Calculated properties

Calculations on Sn randomly substituted for Ru in Ru (elemental ruthenium) (P6$_{3}$/mmc) (3.1 for every 100 atomic sites of the perfect crystal) with PBEsol yield a N(E$_{F}$) of 0.80 states/(eV atom).